Computed values

compound & theory & remark & n-type Schottky barrier height [eV] & p-type Schottky barrier height [eV] \\
\hline
C15 YNi2(100)/rhombohedral CaCN2(01-12) contact & r2SCAN+rVV10 with HSE06 band edges & this method failed a lab check: a barrier's change between two metals on one substrate & 1.87 & 2.98 \\